DFT results

Q: What does DD-PBE0 on HSE06 geometries give for a vacancy of O next to interstitial H in alpha-Al2O3 (R-3c) (charge 0, spin 1/2, about C1 symmetry) (remark: this charge is never the stable one)?
A: The net spin on all the Al atoms is 0.50 electrons, the net spin on all the H atoms is 0.23 electrons and the net spin on all the O atoms is 0.27 electrons.

Q: What does DD-PBE0 on HSE06 geometries give for an Al_C center in C (Fd-3m) (charge state +1, S = 1, approximately C_3v symmetry) (remark: probably depends on the cell's size)?
A: The net spin on all the Al atoms is 0.11 electrons and the net spin on all the C atoms is 1.89 electrons.

Task: estimate the HSE06 result for an Al_Hf center in polar orthorhombic HfO2 (Pca21) (charge state 0, total spin 1/2, approximate point group C1) (remark: a lower, rearranged state exists; the electron may be partly the host's own).
Answer: net spin on all the Al atoms -0.01 electrons, net spin on all the Hf atoms -0.02 electrons and net spin on all the O atoms 1.03 electrons

Task: estimate the HSE06 result for Si on N's site in wurtzite AlN (P63mc) (charge 0, spin 1/2, about C1 symmetry).
Answer: net spin on all the Al atoms 0.26 electrons, net spin on all the N atoms 0.27 electrons and net spin on all the Si atoms 0.47 electrons